Computed values

compound  system  theory  result
reaction OH* → H* + O* on Mo/Si-terminated tetragonal MoSi2(110)  -  rev-vdW-DF2  TS O···H distance (bond cleavage) 1.36 Å; modulus of the imaginary harmonic frequency of the transition structure on a rigid slab 1402 cm^-1; Q$_{ads}$^TS (Bader, net) -1.26 e; zero-point vibrational energy correction to the forward reaction barrier -0.18 eV
decomposition of chemisorbed or physisorbed H$_{2}$O to surface-bound OH and H on Ni/Si-terminated NiSi(111)  -  rev-vdW-DF2  TS O···H distance (bond cleavage) 1.25 Å; modulus of the imaginary harmonic frequency of the transition structure on a rigid slab 1305 cm^-1; Q$_{ads}$^TS (Bader, net) -0.41 e; zero-point vibrational energy correction to the forward reaction barrier -0.16 eV
conversion of adsorbed HCOOH and adsorbed fluorine into adsorbed HCOO and adsorbed HF on Ru(0001)  -  rev-vdW-DF2  TS O···H distance (bond cleavage) 1.18 Å; H-F separation at the saddle point for the nascent bond 1.18 Å; modulus of the imaginary harmonic frequency of the transition structure on a rigid slab 139 cm^-1; Q$_{ads}$^TS (Bader, net) -0.68 e; zero-point vibrational energy correction to the forward reaction barrier -0.06 eV
acac* + CH$_{3}$OH* → Hacac* + CH$_{3}$O* on Ir(111)  Hacac: acetylacetone (enol), acac: acetylacetonate  rev-vdW-DF2  TS O···H distance (bond cleavage) 1.30 Å; O-H separation at the saddle point for the nascent bond 1.16 Å; modulus of the imaginary harmonic frequency of the transition structure on a rigid slab 517 cm^-1; Q$_{ads}$^TS (Bader, net) -0.69 e; zero-point vibrational energy correction to the forward reaction barrier -0.10 eV